Q: What does r2SCAN give for Sc4Bi2AsTe (Cmmm)?
A: The formation energy is -1.16 eV per atom.

Q: What does HSE06 give for Sc2Se (P-3m1) (remark: doubtful: it includes the strain energy of another functional's geometry)?
A: The formation energy is -1.15 eV per atom.

Q: What does r2SCAN+rVV10 give for ZrHf3Y4Sb4 (#12)?
A: The formation energy is -0.89 eV per atom.

Q: What does LDA give for NaKN2Cl (#12) (remark: doubtful: it includes the strain energy of another functional's geometry)?
A: The formation energy is -0.95 eV per atom.

Task: estimate the MACE-MPA-0 (machine-learned potential) result for RbB3S5 (#1).
Answer: formation energy -0.64 eV per atom

Q: What does r2SCAN give for Na4SrAs2 (R-3m)?
A: The formation energy is -0.74 eV per atom.

Q: What does HSE06 give for PdZrSrBaO6 (#216)?
A: The formation energy is -2.42 eV per atom.

Task: estimate the LDA result for Ga4PAs2Sb (#160).
Answer: formation energy -0.25 eV per atom

Task: estimate the HSE06 result for Ga4B2As3Sb3 (#156).
Answer: formation energy 0.11 eV per atom

Q: What does PET-OMat-S (machine-learned potential) give for Ti2Mo2Ru (I4/mmm)?
A: The formation energy is -0.41 eV per atom.

Task: estimate the PET-OMAD-S (machine-learned potential) result for Ga5PN3Sb (#160).
Answer: formation energy -0.21 eV per atom

Task: estimate the rVV10 result for Ti2SiGeO8 (#119).
Answer: formation energy -2.66 eV per atom

Task: estimate the r2SCAN+rVV10 result for GaZnTi2 (#123).
Answer: formation energy -0.41 eV per atom

Q: What does PET-OMat-S (machine-learned potential) give for RhLaGe (#187)?
A: The formation energy is -0.85 eV per atom.

Q: What does LDA give for Al3N2P (#156)?
A: The formation energy is -1.02 eV per atom.

Q: What does RPA@r2SCAN give for ordered MgSe0.5Te0.5 (#123)?
A: The formation energy is -1.23 eV per atom.

Task: estimate the PET-OMat-S (machine-learned potential) result for CuAuZr2 (#65).
Answer: formation energy -0.29 eV per atom

Task: estimate the HSE06 result for MoVTi2N4 (#187) (remark: doubtful: it includes the strain energy of another functional's geometry).
Answer: formation energy -1.17 eV per atom

Task: estimate the PBEsol result for ordered Mg0.25Zn0.75O (#139).
Answer: formation energy -1.72 eV per atom

Q: What does PBEsol give for AuNaS (#63)?
A: The formation energy is -0.63 eV per atom.

Task: estimate the PBEsol result for VHfTaO6 (P42nm).
Answer: formation energy -2.91 eV per atom

Q: What does MACE-MPA-0 (machine-learned potential) give for YLa3O6 (#156)?
A: The formation energy is -3.59 eV per atom.

Q: What does PBEsol give for Cd6MgO7 (#44)?
A: The formation energy is -1.23 eV per atom.

Task: estimate the r2SCAN result for NiB4 (R-3m).
Answer: formation energy -0.03 eV per atom

Task: estimate the PBEsol result for SnZnK2SeTe3 (#8).
Answer: formation energy -0.57 eV per atom

Q: What does r2SCAN+SOC give for ordered CdS0.25Te0.75 (#8)?
A: The formation energy is -0.60 eV per atom.

Task: estimate the TPSS result for PdNb (#123).
Answer: formation energy -0.31 eV per atom

Task: estimate the vdW-DF3-opt2 result for Hg3Sb2AsP3 (#8) (remark: doubtful: it includes the strain energy of another functional's geometry).
Answer: formation energy 0.11 eV per atom

Q: What does r2SCAN give for ordered AlSb0.5As0.5 (#115) (3/3 SL)?
A: The formation energy is -0.42 eV per atom.

Task: estimate the PBEsol result for ordered Hg0.6Zn0.4Te (#160).
Answer: formation energy -0.23 eV per atom

Q: What does SevenNet-l3i5 (machine-learned potential) give for Mo3TiCN3 (#156)?
A: The formation energy is -0.62 eV per atom.

Q: What does PBEsol give for GaAl3Mg4As4O4 (#1)?
A: The formation energy is -1.41 eV per atom.